{"formula": "BaSr2O3", "sg": "Immm", "case": "at 300 K", "xc": "r²SCAN", "50% thermal conductivity accumulation frequency at 100 nm grain size [cm-1]": 80, "90% thermal conductivity accumulation frequency at 100 nm grain size [cm-1]": 255}